{"compound": "amorphous phase of SnO₂", "system": "reaction Sn-O + H2 → Sn-H + H-O of one molecule with one Sn-O bond, at one 1.93 Å bond picked for a low transition state and for a low product, with the attacked Sn bonded to 5 O, and the leaving O to 2 Sn at an angle of 128° to the bond", "method": "r²SCAN on r²SCAN+rVV10 geometries", "remark": "not checked against measurements; a learned potential made the glass; the search is unsure in glasses with a metal", "energy of the pre-reaction complex relative to the gas-phase molecule and the bare glass [eV]": 0.48}
{"compound": "amorphous phase of In-Ga-Zn-O with 1:4:1 cation stoichiometry", "system": "Ga atom (bonded to 4 O at 1.80 to 1.91 Å), defect-free, quenched sample 6", "method": "r2SCAN", "remark": "such values missed their lab check; a learned potential made the glass; the sign means little, as η is near 1", "C_Q(⁷¹Ga) [MHz]": 21.5, "EFG asymmetry parameter η": 0.98}
{"compound": "B on C's site with added H near the SiO₂/4H-SiC(11-20) interface", "system": "2.2 Å into the 4H-SiC from interface 1", "method": "HISS", "remark": "one site in one model; the passivant doesn't stay bonded at the defect; includes a wider rearrangement of the stack; its depth differs with its charge; the same calculation in HSE06 missed its lab check", "+4/+3 CTL referenced to the 4H-SiC VBM [eV]": 0.00, "+3/+2 CTL referenced to the 4H-SiC VBM [eV]": 0.16, "+2/0 CTL referenced to the 4H-SiC VBM [eV]": 0.49}
{"compound": "AlI–Cl bond-breaking step AlClI* → AlI* + Cl* on Al-terminated D023-ZrAl₃(110)", "method": "harmonic transition-state theory on optB88-vdW//rev-vdW-DF2", "remark": "the same calculation in rev-vdW-DF2 missed its lab check on barriers", "lg(k_fwd/s⁻¹) at 200 °C": 9.3, "lg(k_fwd/s⁻¹) at 300 °C": 9.8, "lg(k_fwd/s⁻¹) at 400 °C": 10.3, "base-10 logarithm of the per-site reverse rate constant in s⁻¹ at 300 °C and unit coverages": 11.2}
{"compound": "amorphous SiO2 with 4.1 OH per nm²", "system": "etch step (*O)SiF3 + HF(g) + NH3(g) → *OH + NH3(g) + SiF4(g) (HF breaking the last Si-O back bond, with NH3 as the proton's relay; once the site has reacted with 2 HF), at a site where one Si atom starts bonded to F at 1.57, F at 1.57, F at 1.57, O at 1.59 Å, 1.45 nm² cell", "method": "r²SCAN+rVV10", "remark": "not checked against measurements; a proton is already shared or passed in the adsorbed state; a structure isn't fully relaxed; one patch of a glass that a learned potential made; one site of one small amorphous model; the surface is metastable, as it has a lower form", "total co-adsorption energy of the two molecules in the initial state, negative for binding [eV]": -1.82}
{"compound": "AlInP₂", "space_group": "#115", "system": "point defect Niᵢ, in the growth that favours it most, with chemical potentials relative to the elements of -0.47 eV for Ni", "method": "r²SCAN with HSE06 band edges", "remark": "a lower state may be missing; the defect may not keep this charge in a larger cell; an unsure finite-size correction; not checked against measurements", "formation energy E_f of the defect with charge +3 for a Fermi level at the top of the valence band [eV]": 1.24}
{"compound": "vacuum-separated ZrO₂ (100) slab containing 6 cation planes and constructed from the non-centrosymmetric orthorhombic structure (space group Pca2_1)", "system": "polar axis c, 1×2 cell, bare, doped with 1 Ba for Zr and 1 O vacancy per 51 Å² cell, dopants in the second cation layer", "method": "r²SCAN+rVV10", "remark": "not checked against measurements; includes a lasting rearrangement of the host", "mean effective coordination number (ECoN) of Ba": 6.9, "average Ba bond length [Å]": 2.620, "average Bader charge of Ba [e]": 1.55, "minimum Ba–oxygen vacancy separation [Å]": 1.51, "mean change in the vectors of bonds distant from the dopant sites [Å]": 0.03}
{"compound": "rhombohedral LaAlO3", "space_group": "R-3c", "system": "Hf on Al's site next to interstitial H, charge +1, C1 symmetry", "method": "r2SCAN", "remark": "may depend on the cell's size and k-points", "H–O bond length at the defect [Å]": 1.539, "total spin moment m_spin [μ_B]": 1}